First-principles data

crystal	space group	case	method	E_vac − E_CBM [eV]
lanthanum indium oxide	P63cm	(11-20) facet, InO2-terminated, with La2O2 beneath, from the bulk band edges	r2SCAN meta-GGA	3.18